First-principles data

EAM (force field) predicts that Fe2Pt3Ni3 (Pmmm) has a cell volume per atom of 12.1 Å³/atom.
DFT-PBEsol predicts that MnFePt3Ni3 (P-4m2) has an E_form of -0.19 eV per atom.
DFT-PBE predicts that Rb3AuO2 (R-3c) has a mass density of 5.106 g/cc, a mean distance to the closest neighbouring atom of 2.459 Å, a lattice parameter along the a axis of 8.344 Å, a lattice constant c of 15.71 Å and an average Rb-site bond length (2 nearest neighbors) of 2.888 Å.
DFT-r2SCAN predicts that InP (+2.4% shear deformation between [110] and [001]) has an E_strained − E_unstrained of 2.125 meV/atom and a shear stress σ_s of 1.101 GPa.
DFT-PBE predicts that CoNiAl2 (P4/mmm) has a net magnetization of 0.13 μB/atom.
LDA+U gives sulvanite-type Cu3TaSe4 (uniaxially strained by +2.4% along [111], zero transverse strain) a CBM effective mass of 0.98 m_e.
DFT-PBEsol gives Ta2O5 (Pbam) ((001) plane strained biaxially by -3%, remaining dimensions unchanged) (remark: without LO-TO splitting) a top zone-centre optical mode of 1036 cm⁻¹.
PBE+D3(BJ) gives Ga3PAs2 (P3m1) an E_form of -0.32 eV per atom.
DFT-PBEsol gives Mn2PCl (P3m1) (spins alternating (11-20) planes) a DOS within ~0.2 eV of E_F of 0.598 states/eV per atom, a largest local magnetic moment (spin contribution) of 3.286 μ_B and an E − E_FM (FM-initialized reference) of -121.6 meV per Mn atom.
MACE-MPA-0 (machine-learned potential) gives TaWCSi (C2/m) an E_form of -0.19 eV per atom.
PET-OMAD-S (machine-learned potential) gives alpha-GeTe ((0001) biaxial strain, ε = +1.5%) an E_strained − E_unstrained of 2.627 meV/atom and a mean in-plane stress σ_∥ (positive = tensile) of 1.067 GPa.
DFT (LDA) predicts that 1T-CrSe2 has a DOS within ~0.2 eV of E_F of 0.627 states/eV per atom, a Fermi velocity averaged over the Fermi surface of 3.521 10⁵ m/s, a spin polarization near E_F of 68.36 % and a largest local magnetic moment (spin contribution) of 2.675 μ_B.
DFT (LDA) predicts that Cd5ZnTe6 (P3m1) ((11-20) biaxial strain, ε = +0.75%) has a lattice parameter along the a axis of 4.496 Å, a lattice constant c of 22.34 Å, a mass density of 5.958 g/cc, a mean distance to the closest neighbouring atom of 2.741 Å, a minimum first-shell distance around Zn of 2.625 Å and a distance from zinc to the furthest atom in its first coordination sphere of 2.707 Å.
DFT (LDA) gives a 2D form of TaS2 a DOS within ~0.2 eV of E_F of 0.493 states/eV per atom.
DFT-PBE gives Cd2HgZnSe4 (P3m1) a cell volume per atom of 28.5 Å³/atom.
rev-vdW-DF2 predicts that VMoSe3Te (P3m1) has a mass density of 6.589 g/cc, a mean distance to the closest neighbouring atom of 2.548 Å, a lattice parameter along the a axis of 3.368 Å, a lattice constant c of 13.12 Å and an average V-site bond length (6 nearest neighbors) of 2.581 Å.